DFT results

## hydroxylated α-cristobalite SiO<sub>2</sub>(101) (single silanols, 4.9 OH/nm²), band of the O-H stretch of hydrogen-bonded OH bonded to Si (2 modes per cell) at the reacting site before the step Hf-O-H* + InMe3 → Hf-O-InMe2* + CH4 (earlier: HfCl4 binds at O-H and loses Cl as HCl, then H2O replaces the grafted group's Cl with OH, releasing HCl (three times)), A<sub>cell</sub> = 1.6 nm²
rev-vdW-DF2 results
average bond length for the stretching mode: 0.995 Å

## Si(110) surface with all other sites capped by H, band of the Ge-H stretch of GeH bonded to Ge and two Si (one mode per cell) at the reacting site after the step PH3(g) → PH2* + H* (at two bonded surface atoms (bare Ge and bare Ge)), A<sub>cell</sub> = 1.3 nm²
r²SCAN+rVV10 results
remark: the product may have lower forms
average bond length for the stretching mode: 1.541 Å
Cartesian harmonic force constant k coupling the two atoms along their bond: 14.9 eV/Å²

## hydroxylated monoclinic HfO<sub>2</sub>(-111) slab carrying 2.3 bridging and 2.3 terminal OH groups per square nanometer, band of the symmetric Mo-O stretch of O bonded to Hf and Mo (one mode per cell) at the reacting site after the step O-H* + MoO2Cl2 → O-MoO2Cl* + HCl, A<sub>cell</sub> = 1.3 nm²
PBEsol results
remark: the product may have lower forms
average bond length for the stretching mode: 1.763 Å

## (0001)-oriented β-Si<sub>3</sub>N<sub>4</sub> with 6.0 NH<sub>2</sub> and 6.0 NH surface species per nm², band of the symmetric N-H stretch of NH2 bonded to Hf (the lower in wavenumber of 2 such; one mode per cell) at the reacting site after the step N-H* + N-Hf(NH2)3* → (N)2Hf(NH2)2* + NH3 (earlier: HfCl4 binds at N-H and loses Cl as HCl, then NH3 replaces the grafted group's Cl with NH2, releasing HCl (three times)), A<sub>cell</sub> = 1.5 nm²
rev-vdW-DF2 results
remark: the product may have lower forms
average bond length for the stretching mode: 1.025 Å

## Ru(0001), with a quarter layer of O in hcp hollows (2×2), band of the antisymmetric C-H stretch of CH3 bonded to N (the highest in wavenumber of 3 such; 9 modes per cell) at the reacting site after the step Hf(NMe2)4 → Hf(NMe2)3* + NMe2*, 1.0 nm² cell
PBEsol results
remark: the product may have lower forms
average bond length for the stretching mode: 1.105 Å

## InGaZnO<sub>4</sub> (amorphous, surface OH: 6.9 nm⁻²), band of the W-F stretch of F bonded to W (the 2nd highest in wavenumber of 3 such; one mode per cell) at the reacting site before the step O-WF5* + H2O → O-WF4(OH)* + HF (earlier: WF6 binds at O-H and loses F as HF), A<sub>cell</sub> = 1.2 nm²
rev-vdW-DF2 results
remark: one small patch, and a learned potential made the glass
average bond length for the stretching mode: 1.915 Å

## bare molybdenum (110) substrate, band of the C-H stretch of CH bonded to two C and two Mo (the lower in wavenumber of 2 such; one mode per cell) at the reacting site after the step aniline → NHPh* + H* (aniline dissociates at a bond to H), A<sub>cell</sub> = 1.1 nm²
r²SCAN+rVV10 results
remark: the product may have lower forms
average bond length for the stretching mode: 1.106 Å
Cartesian harmonic force constant k coupling the two atoms along their bond: 27.1 eV/Å²